Simulation summary

Formula; System; Theory; Remark; Removal energy (at the easiest site found, with any ligands taken from the surface) [eV]
H/Si0.5Ge0.5(100)-(2×1) (one H per dimer atom) + 6.5 O(ads) per nm²; removal of one surface atom as Ge(g), 1.23 nm² slab cell; rev-vdW-DF2//r2SCAN+rVV10; "not checked against measurements; a rebuilt layer, which a real surface needn't reach; an upper bound; one random arrangement of the alloy"; 5.42
ZrN(100) slab, initially bare, with O surface coverage of 28.6 atoms per square nanometre; removal of one surface atom as NO(g), 0.84 nm² slab cell; RPBE//r2SCAN+rVV10; "not checked against measurements; a rebuilt layer, which a real surface needn't reach; an upper bound; its electronic state is in doubt; the slab may be too thin"; 4.89
Ge(110)-H surface with 4.4 nm⁻² of additional adsorbed H on top of one H per top Ge atom; removal of one surface atom as GeH2(g), 1.36 nm² slab cell; r2SCAN+rVV10; "not checked against measurements; a rebuilt layer, which a real surface needn't reach; an upper bound"; 2.29
Cl-substituted OH/Si(111) (one OH atop each outermost Si, 0.9 OH per nm² replaced); removal of one surface atom as SiCl(g), 1.15 nm² slab cell; RPBE//r2SCAN+rVV10; "not checked against measurements; an upper bound"; 5.04
SrO-terminated, hydroxylated and reconstructed tetragonal SrTiO3(001) surface with two-Sr-bridging OH and lattice OH, after uptake of 0.8 HCl per nm²; removal of one surface atom as H2O(g), 1.21 nm² slab cell; rev-vdW-DF2//r2SCAN+rVV10; "not checked against measurements; a rebuilt layer, which a real surface needn't reach; an upper bound"; 0.88